r²SCAN predicts that a substitutional cobalt impurity at the yttrium site in cubic Y2O3 (lowest formation energy configuration for each q) (remark: the supercell may bias an open shell's anisotropy; not checked against measurements) has a minimum principal component of the elastic dipole tensor for q = 0 (positive = expansive) of -14.1 eV, a median of the three elastic dipole tensor eigenvalues for the defect with charge 0 (positive when the crystal tends to expand) of -11.0 eV and a maximum eigenvalue of the elastic dipole tensor Pij for q = 0 (positive = expansive) of -9.1 eV. DD-r2SCAN predicts that a fluorine–yttrium defect pair (F_O–Y_Hf) in monoclinic HfO2 (lowest formation energy configuration for each q) (remark: the supercell may bias an open shell's anisotropy; not checked against measurements) has a lowest principal value of the elastic dipole tensor for q = +1, EF = E_VBM (positive = expansive) of 5.9 eV, an elastic dipole tensor, middle principal component, q = +1, EF at VBM, positive if the defect expands the lattice of 10.0 eV and an elastic dipole tensor, max. principal value (q = +1, EF at VBM, > 0 for expansion) of 11.7 eV. HSE gives a magnesium–sulfur defect pair (Mg_Si–S_C) in 4H-SiC (P63mc) (lowest formation energy configuration for each q) (remark: not checked against measurements) a lowest principal value of the elastic dipole tensor for q = +1, EF = E_VBM (positive = expansive) of 14.1 eV, an elastic dipole tensor, middle principal component, q = +1, EF at VBM, positive if the defect expands the lattice of 23.5 eV and an elastic dipole tensor, max. principal value (q = +1, EF at VBM, > 0 for expansion) of 29.3 eV. GGA-PBEsol predicts that a sulfur interstitial in rutile SnO2 (P42/mnm) (in the energetically most favorable arrangement on its migration route) (remark: a rival form or path lies close; not checked against measurements) has a lowest principal value of the elastic dipole tensor for q = +2, EF = E_VBM (positive = expansive) of 15.0 eV, an elastic dipole tensor, middle principal component, q = +2, EF at VBM, positive if the defect expands the lattice of 19.8 eV and an elastic dipole tensor, max. principal value (q = +2, EF at VBM, > 0 for expansion) of 25.2 eV. HSE predicts that a gallium-on-antimony antisite in zinc-blende GaSb (F-43m) (lowest formation energy configuration for each q) (remark: not checked against measurements) has a lowest principal value of the elastic dipole tensor for q = -1, EF = E_VBM (positive = expansive) of -6.4 eV, an elastic dipole tensor, middle principal component, q = -1, EF at VBM, positive if the defect expands the lattice of -0.7 eV and an elastic dipole tensor, max. principal value (q = -1, EF at VBM, > 0 for expansion) of -0.7 eV. DD-r2SCAN predicts that a carbon–germanium defect pair (C_Al–Ge_Al) in α-Al2O3 (lowest formation energy configuration for each q) (remark: not checked against measurements) has a lowest principal value of the elastic dipole tensor for q = +2, EF = E_VBM (positive = expansive) of -5.3 eV, an elastic dipole tensor, middle principal component, q = +2, EF at VBM, positive if the defect expands the lattice of -5.3 eV and an elastic dipole tensor, max. principal value (q = +2, EF at VBM, > 0 for expansion) of 22.7 eV. HSE gives an antimony–vacancy defect pair (Sb_Ge–v_O) in rutile GeO2 (P42/mnm) (lowest formation energy configuration for each q) (remark: the pair may not be bound; not checked against measurements) a lowest principal value of the elastic dipole tensor for q = +3, EF = E_VBM (positive = expansive) of 6.9 eV, an elastic dipole tensor, middle principal component, q = +3, EF at VBM, positive if the defect expands the lattice of 23.6 eV and an elastic dipole tensor, max. principal value (q = +3, EF at VBM, > 0 for expansion) of 24.6 eV. HSE predicts that a magnesium–potassium defect pair (Mg_Si–K_i) in α-quartz SiO2 (lowest formation energy configuration for each q) (remark: depends on the cell's size; not checked against measurements) has a lowest principal value of the elastic dipole tensor for q = -1, EF = E_VBM (positive = expansive) of 1.7 eV, an elastic dipole tensor, middle principal component, q = -1, EF at VBM, positive if the defect expands the lattice of 10.1 eV and an elastic dipole tensor, max. principal value (q = -1, EF at VBM, > 0 for expansion) of 20.3 eV. HSE gives a molybdenum–nitrogen defect pair (Mo_In–N_O) in cubic In2O3 (lowest formation energy configuration for each q) (remark: the supercell may bias an open shell's anisotropy; not checked against measurements) a lowest principal value of the elastic dipole tensor for q = +1, EF = E_VBM (positive = expansive) of -5.3 eV, an elastic dipole tensor, middle principal component, q = +1, EF at VBM, positive if the defect expands the lattice of -4.1 eV and an elastic dipole tensor, max. principal value (q = +1, EF at VBM, > 0 for expansion) of -2.9 eV. r²SCAN predicts that a germanium–magnesium defect pair (Ge_Ga–Mg_Ga) in beta-Ga2O3 (C2/m) (lowest formation energy configuration for each q) (remark: not checked against measurements) has a minimum principal component of the elastic dipole tensor for q = 0 (positive = expansive) of 0.8 eV, a median of the three elastic dipole tensor eigenvalues for the defect with charge 0 (positive when the crystal tends to expand) of 1.7 eV and a maximum eigenvalue of the elastic dipole tensor Pij for q = 0 (positive = expansive) of 2.9 eV. GGA-PBEsol gives interstitial Si in zinc-blende GaAs (F-43m) (in the lowest form on its migration path) (remark: a rival form or path lies close; the same calculation in r2SCAN missed its lab check) a minimum principal component of the elastic dipole tensor for q = 0 (positive = expansive) of 5.9 eV, a median of the three elastic dipole tensor eigenvalues for the defect with charge 0 (positive when the crystal tends to expand) of 8.3 eV and a maximum eigenvalue of the elastic dipole tensor Pij for q = 0 (positive = expansive) of 17.9 eV. HSE predicts that Ti on Si's site next to a vacancy of N in β-Si3N4 (P63/m) (in its lowest form at each charge) (remark: the supercell may bias an open shell's anisotropy; not checked against measurements) has a minimum principal component of the elastic dipole tensor for q = 0 (positive = expansive) of -1.1 eV, a median of the three elastic dipole tensor eigenvalues for the defect with charge 0 (positive when the crystal tends to expand) of 2.6 eV and a maximum eigenvalue of the elastic dipole tensor Pij for q = 0 (positive = expansive) of 4.9 eV. HSE predicts that a sulfur–silicon defect pair (S_N–Si_B) in zinc-blende BN (lowest formation energy configuration for each q) (remark: the pair may not be bound; not checked against measurements) has a lowest principal value of the elastic dipole tensor for q = +1, EF = E_VBM (positive = expansive) of 36.4 eV, an elastic dipole tensor, middle principal component, q = +1, EF at VBM, positive if the defect expands the lattice of 45.4 eV and an elastic dipole tensor, max. principal value (q = +1, EF at VBM, > 0 for expansion) of 45.4 eV. r²SCAN predicts that an aluminum–phosphorus defect pair (Al_Si–P_Si) in zircon (ZrSiO4) (lowest formation energy configuration for each q) (remark: the pair may not be bound; not checked against measurements) has a lowest principal value of the elastic dipole tensor for q = -2, EF = E_VBM (positive = expansive) of 11.0 eV, an elastic dipole tensor, middle principal component, q = -2, EF at VBM, positive if the defect expands the lattice of 13.1 eV and an elastic dipole tensor, max. principal value (q = -2, EF at VBM, > 0 for expansion) of 27.8 eV. DD-r2SCAN predicts that a fluorine–vacancy defect pair (F_O–v_La) in rhombohedral AlLaO3 (lowest formation energy configuration for each q) (remark: rough, as the host's stress is far from linear; the supercell may bias an open shell's anisotropy; not checked against measurements) has a minimum principal component of the elastic dipole tensor for q = 0 (positive = expansive) of 0.0 eV, a median of the three elastic dipole tensor eigenvalues for the defect with charge 0 (positive when the crystal tends to expand) of 0.0 eV and a maximum eigenvalue of the elastic dipole tensor Pij for q = 0 (positive = expansive) of 1.9 eV. r²SCAN gives a hafnium–sulfur defect pair (Hf_Al–S_N) in w-AlN (lowest formation energy configuration for each q) (remark: not checked against measurements) a minimum principal component of the elastic dipole tensor for q = 0 (positive = expansive) of 25.9 eV, a median of the three elastic dipole tensor eigenvalues for the defect with charge 0 (positive when the crystal tends to expand) of 28.8 eV and a maximum eigenvalue of the elastic dipole tensor Pij for q = 0 (positive = expansive) of 28.8 eV. r²SCAN predicts that a lanthanum–vacancy defect pair (La_Ca–v_F) in CaF2 (Fm-3m) (lowest formation energy configuration for each q) (remark: the supercell may bias an open shell's anisotropy; not checked against measurements) has a lowest principal value of the elastic dipole tensor for q = -1, EF = E_VBM (positive = expansive) of 10.1 eV, an elastic dipole tensor, middle principal component, q = -1, EF at VBM, positive if the defect expands the lattice of 10.1 eV and an elastic dipole tensor, max. principal value (q = -1, EF at VBM, > 0 for expansion) of 10.7 eV. r²SCAN gives a gold–boron defect pair (Au_Si–B_Si) in diamond cubic Si (Fd-3m) (lowest formation energy configuration for each q) a lowest principal value of the elastic dipole tensor for q = +1, EF = E_VBM (positive = expansive) of -12.1 eV, an elastic dipole tensor, middle principal component, q = +1, EF at VBM, positive if the defect expands the lattice of -12.1 eV and an elastic dipole tensor, max. principal value (q = +1, EF at VBM, > 0 for expansion) of -2.5 eV. HSE gives a niobium–strontium defect pair (Nb_Zr–Sr_Zr) in baddeleyite (ZrO2) (lowest formation energy configuration for each q) (remark: the supercell may bias an open shell's anisotropy; not checked against measurements) a lowest principal value of the elastic dipole tensor for q = -2, EF = E_VBM (positive = expansive) of 5.9 eV, an elastic dipole tensor, middle principal component, q = -2, EF at VBM, positive if the defect expands the lattice of 14.2 eV and an elastic dipole tensor, max. principal value (q = -2, EF at VBM, > 0 for expansion) of 21.2 eV. HSE predicts that a carbon–phosphorus defect pair (C_P–P_In) in cubic InP (F-43m) (lowest formation energy configuration for each q) has a minimum principal component of the elastic dipole tensor for q = 0 (positive = expansive) of -19.4 eV, a median of the three elastic dipole tensor eigenvalues for the defect with charge 0 (positive when the crystal tends to expand) of -17.3 eV and a maximum eigenvalue of the elastic dipole tensor Pij for q = 0 (positive = expansive) of -11.0 eV. HSE predicts that a fluorine–manganese defect pair (F_N–Mn_Ga) in hexagonal GaN (lowest formation energy configuration for each q) (remark: not checked against measurements) has a lowest principal value of the elastic dipole tensor for q = -1, EF = E_VBM (positive = expansive) of 4.4 eV, an elastic dipole tensor, middle principal component, q = -1, EF at VBM, positive if the defect expands the lattice of 8.9 eV and an elastic dipole tensor, max. principal value (q = -1, EF at VBM, > 0 for expansion) of 18.6 eV. r²SCAN gives a carbon–tantalum defect pair (C_O–Ta_Hf) in ZrHfO4 (Pc) (ordered alloy, lowest-energy configuration for each charge state) (remark: not checked against measurements) a lowest principal value of the elastic dipole tensor for q = -3, EF = E_VBM (positive = expansive) of 6.4 eV, an elastic dipole tensor, middle principal component, q = -3, EF at VBM, positive if the defect expands the lattice of 13.4 eV and an elastic dipole tensor, max. principal value (q = -3, EF at VBM, > 0 for expansion) of 23.1 eV. HSEsol predicts that a scandium–vacancy defect pair (Sc_Mg–v_Mg) in rock-salt MgO (lowest formation energy configuration for each q) (remark: the supercell may bias an open shell's anisotropy; not checked against measurements) has a minimum principal component of the elastic dipole tensor for q = 0 (positive = expansive) of 3.3 eV, a median of the three elastic dipole tensor eigenvalues for the defect with charge 0 (positive when the crystal tends to expand) of 5.3 eV and a maximum eigenvalue of the elastic dipole tensor Pij for q = 0 (positive = expansive) of 6.0 eV. r²SCAN predicts that a beryllium–oxygen defect pair (Be_C–O_C) in cubic diamond (C) (lowest formation energy configuration for each q) has a lowest principal value of the elastic dipole tensor for q = -2, EF = E_VBM (positive = expansive) of 5.9 eV, an elastic dipole tensor, middle principal component, q = -2, EF at VBM, positive if the defect expands the lattice of 8.3 eV and an elastic dipole tensor, max. principal value (q = -2, EF at VBM, > 0 for expansion) of 39.2 eV.